Calculated properties

r²SCAN+rVV10 gives As1 Bi3 Y4 (Cmmm, orthorhombic) a nearest-neighbour bond length d(Y–As) of 2.99 Å and a nearest-neighbour bond length d(Y–Bi) of 3.09 Å.

DFT-r2SCAN predicts that Mg3 Pd1 Sr1 (Pm-3m, cubic) has a nearest-neighbour bond length d(Mg–Pd) of 2.55 Å and a nearest-neighbour bond length d(Sr–Mg) of 3.61 Å.

DFT-r2SCAN gives Ge1 Ru1 V6 (Pm-3, cubic) an ε′(633 nm) of -6.8 and an imaginary dielectric function ε2(633 nm) of 29.

r²SCAN+rVV10 predicts that BaAgSn2S6 (C2/c) has an EFG Vzz (Ag) of -3.08 ×10²¹ V/m², an EFG asymmetry parameter η at the Ag site of 0.32, an EFG Vzz (Ba) of -6.20 ×10²¹ V/m², an EFG asymmetry parameter η at the Ba site of 0.49, an absolute value of eQV_zz/h at the barium nucleus of 35.4 MHz and a highest NQR transition frequency for Ba of 18.4 MHz.

r²SCAN+rVV10 predicts that C18H12ClCu2N4O2 (Ama2, orthorhombic) has an electron density-of-states effective mass of 18 m₀, an effective density of states in the conduction band at 300 K of 1.9e+21 cm^-3, a separation between the lowest conduction band and the next one of the same spin of 0.00 eV, a ΔE from CBM to opposite-spin CBM of 0.40 eV, a mh of 12 m₀ and an effective hole mass for density of states calculations of 5.0 m₀.

DFT-r2SCAN gives As4 Hf1 Ni1 Pd3 Zr2 (Pm, monoclinic) an unscreened plasma frequency of 1.01 eV, a Fermi velocity vF (rms) of 2.69 ×10⁵ m/s, an interconnect figure of merit ρλ of 138 ×10⁻¹⁶ Ω m², a minimum unscreened plasma frequency of 0.77 eV, a largest principal value of ωp of 1.14 eV and a best-axis ρλ of 102 ×10⁻¹⁶ Ω m².

DFT-r2SCAN gives La2Rh4InSn3 (P-4m2) a per-atom electron population of the occupied Sn(5p) states of 2.6 and an occupied Sn 5p band center relative to the Fermi level of -3.04 eV.

DFT-r2SCAN predicts that Ge1 Se5 Y6 (C2/m, monoclinic) has a rigidity modulus of 46.0 GPa, a tensile modulus of 115 GPa, a Poisson's coefficient ν of 0.26, a density of 5.70 g cm⁻³, a bulk modulus under hydrostatic loading of 78.7 GPa and a universal anisotropy factor AU of 1.2.

DFT-r2SCAN predicts that Mg3 Sc5 (P4/mmm, tetragonal) has a d ln M/d ln V of 0.13 and a bulk modulus under hydrostatic loading of 51.2 GPa.

r²SCAN+rVV10 predicts that C13H10F2N2O3 (P-1) has a formation energy of -0.37 eV per atom.

DFT-r2SCAN predicts that Ag1 As1 Na2 O4 (Pmn21, orthorhombic) has an energy above the convex hull of 5 meV/atom, a cohesive energy of 3.90 eV per atom and a density of 4.11 g cm⁻³.

DFT-r2SCAN predicts that In5 La6 Zn1 (Cmmm, orthorhombic) has a spectral position of the reflectivity minimum of 650 nm and a R at the reflectance dip of 56 %.

DFT-r2SCAN gives Al1 Bi1 O6 Pt1 (P-31c, trigonal) an absolute value of eQV_zz/h at the aluminum nucleus of 1.22 MHz, a highest NQR transition frequency for Al of 0.367 MHz, an EFG Vzz (O) of -13.5 ×10²¹ V/m², an EFG asymmetry parameter η at the O site of 0.84, an absolute value of eQV_zz/h at the oxygen nucleus of 8.34 MHz and a highest NQR transition frequency for O of 2.26 MHz.

DFT-r2SCAN gives Ga2 Hf1 Rh3 (P-3m1, trigonal) a Fermi-level density of states of 0.73 per eV per atom.

r²SCAN+rVV10 gives Ba4 Bi4 Sn1 (P42/nmc, tetragonal) a formation energy of -0.96 eV per atom.

r²SCAN with spin–orbit coupling gives Fe3 Pd4 (C2/m, monoclinic) a magnetic polarization J (spin only) of 1.27 T.

r²SCAN+rVV10 predicts that Ce1 Cs1 P2 S6 (P21/c, monoclinic) has an elastic constant C46 of -4.7 GPa.

r²SCAN+rVV10 shifted to the HSE06 gap predicts that Br6 Ca1 Hg1 U1 (P-31c, trigonal) has an ordinary-ray index of refraction at a wavelength of 589 nm of 1.93 and a refractive index along the c axis at 589 nm of 1.92.

DFT-r2SCAN predicts that Ag1 Mg2 Zn16 (R3m, rhombohedral) has a R(450 nm) of 79 %, a R(550 nm) of 78 %, a R(633 nm) of 76 % and a R(650 nm) of 76 %.

DFT-r2SCAN gives Sn3 Y2 (P-1, triclinic) an Y 4d contribution to N(EF) in states per eV per Y atom of 0.67, a Sn 5s contribution to N(EF) in states per eV per Sn atom of 0.032 and a Sn 5p contribution to N(EF) in states per eV per Sn atom of 0.27.

r²SCAN+rVV10 shifted to the HSE06 gap gives Cs2AgAlCl6 (P-3m1) a lowest photon energy with direct absorption coefficient α_dir ≥ 1 μm⁻¹ of 6.23 eV, a calculated onset energy in excess of the band gap Eg of 1.31 eV, a lowest photon energy with direct absorption coefficient α_dir ≥ 10 μm⁻¹ of 6.71 eV, a direct absorption coefficient at 589 nm of 0.00 per μm and a theoretical maximum power conversion efficiency of a 0.5 μm thick solar cell from direct absorption of 0.0 %.

DFT-r2SCAN gives Ba2CaSn6 (P-3m1) an average Ba Bader charge of 1.21 e, an average Ca Bader charge of 1.34 e and an average Sn Bader charge of -0.63 e.

r²SCAN+rVV10 shifted to the HSE06 gap predicts that KHgI3·H2O (Pna21, orthorhombic) has a refractive index na at 589 nm of 2.10, a nb(589 nm) of 2.24 and a refractive index along the c axis at 589 nm of 2.17.

DFT-r2SCAN predicts that Sr2NiReO6 (I4/m) has an average spin moment ms per Ni site including the moments it induces of 1.98 Bohr magnetons and an average spin moment ms per Re site including the moments it induces of 1 Bohr magnetons.

r²SCAN+rVV10 predicts that Ag1 In1 Mg2 Te4 (I-42m, tetragonal) has a rigidity modulus of 13.0 GPa, a tensile modulus of 35.3 GPa, a Poisson's coefficient ν of 0.36, a density of 4.86 g cm⁻³, a bulk modulus under hydrostatic loading of 41.0 GPa and a universal anisotropy factor AU of 0.97.

DFT-r2SCAN gives B20 CoGe (P213) a d ln M/d ln V of 12.0 and a bulk modulus under hydrostatic loading of 153 GPa.

DFT-r2SCAN predicts that Ca2 Ir1 Rh3 (R-3m, rhombohedral) has a magnetic moment per atom of 0.12 μB per atom.

DFT-r2SCAN predicts that CaMgCu (Cmcm) has an interband contribution to ε2 at 0.5 eV of 61, an interband contribution to ε2 at 0.75 eV of 47, an interband contribution to ε2 at 1 eV of 28, an interband contribution to ε2 at 1.25 eV of 21, an interband contribution to ε2 at 1.5 eV of 18 and an interband contribution to ε2 at 2 eV of 8.5.

r²SCAN+rVV10 predicts that Cd1 Cl2 Hg1 (R-3m, rhombohedral) has an E(VB) − E(VB−1) of 2.93 eV.

DFT-r2SCAN predicts that Al1 Hf2 Pt9 (P4/mmm, tetragonal) has a per-atom electron population of the occupied Hf(5d) states of 2.9, an occupied Hf 5d band center relative to the Fermi level of -3.99 eV, a per-atom electron population of the occupied Pt(5d) states of 9.0, an occupied Pt 5d band center relative to the Fermi level of -3.71 eV, a per-atom electron population of the occupied Al(3p) states of 2.1 and an occupied Al 3p band center relative to the Fermi level of -5.05 eV.

r²SCAN with spin–orbit coupling predicts that C2 Cs1 N7 O6 (P-1, triclinic) has a r²SCAN bandgap including SOC of 2.60 eV.

DFT-r2SCAN predicts that Mn3 Pt1 (P63/mmc, hexagonal) has a CIELAB lightness L* of 78, a CIE a* of 1, a color parameter b* of -1 and a chroma C* of 1.